Computed values

Task: estimate the G0W0@r²SCAN result for Sr2MgGe2O7 (space group P-421m).
Answer: calculated minimum direct G0W0 band gap without excitonic effects 6.75 eV

Experimentally, Mg3N4SiSr (tetragonal, UCr4C4-type, I41/a) has an optical gap of 3.9 eV.
Q: What does DFT-HSE06 give for Mg₃N₄SiSr (space group Cm)?
A: The calculated bandgap is 3.1 eV.

Task: estimate the DFT-HSE06 result for KNb3O8 (space group Pmmn) (remark: without LO-TO splitting).
Answer: highest phonon wavenumber at q = 0 (without LO–TO splitting) 1018 cm-1

Q: What does DFT-r2SCAN give for CrErO₄ (space group I4₁/amd) (bands: r2scan)?
A: The W (frontier d-orbital bandwidth) is 1.06 eV, the largest hopping integral in the frontier d bands is 0.085 eV and the frontier d-level spread is 0.04 eV.